Compound & Case & Method & Remark & Result \\
\hline
freestanding HfO₂ membrane with (011) faces and 8 cation layers, derived from the monoclinic P21/c polymorph & 1 O replaced by 2 Cl apiece on each surface per 37 Å² cell & r2SCAN+rVV10 & the same calculation in HSE06 missed its lab check; the k-mesh can miss a band edge & depth of the bulk valence band maximum below the average of the two surface vacuum levels 8.77 eV \\
polar o-phase (Pca21) Hf₀.₅Zr₀.₅O₂ (010) film with 6 layers of metal ions and vacuum on both sides & peroxo species formed by adding 2 O to each surface of a 27 Å² cell, c-axis polarization, Hf and Zr occupying alternate cation planes & r2SCAN+rVV10 & not checked against measurements; the k-mesh can miss a band edge & ionization energy averaged over both surfaces 7.99 eV; EA (average of both surfaces) 4.88 eV; computed energy gap (counting any surface states) 3.11 eV \\
polar o-phase (Pca21) ZrO₂ (001) film with 6 layers of metal ions and vacuum on both sides & c as the polar axis, biaxial strain of -3%, no adsorbates, positive and negative faces defined by the unrelaxed slab's polarization & one-shot HSE06 on r2SCAN+rVV10 orbitals and geometries & not checked against measurements; the film left that phase as it relaxed, and what it became depends on the search; the k-mesh can miss a band edge & ionization potential (IP) on the positive-polarization side 8.56 eV; ionization potential (IP) of the negative polar face 8.56 eV; P+ surface electron affinity 3.27 eV; EA (negative polar face) 3.27 eV; computed energy gap (counting any surface states) 5.29 eV \\